Q: What does DFT-r2SCAN give for hexagonal TiV₃S₈ [P6₃mc, #186]?
A: The m(Ti) is 0.10 μ_B and the m(V) is 1.10 μ_B.

Task: estimate the r²SCAN+rVV10 result for monoclinic CsPbRuBr₆ [C2, #5].
Answer: m(Ru) 0.73 μ_B

Q: What does r²SCAN+U+rVV10 give for NaV2Cl8 [C2/m]?
A: The m(V) is 1.33 μ_B.

Q: What does DFT-r2SCAN give for orthorhombic ScAmO₃ [Pnma, #62]?
A: The m(Am) is 5.40 μ_B.